First-principles data

Formula; Symmetry; Case; Method; Displacement of Bi from the lattice site [Å]
MgO; Fm-3m; Bi substituting for Mg, charge +3; r²SCAN; 0.00